Sr4O2I3Br [Cm] / DFT-LDA (remark: doubtful: it includes the strain energy of another functional's geometry) / mixing energy relative to Sr₂OI₂ and Sr₂OBr₂ in the Ibam structure 7.688 meV/atom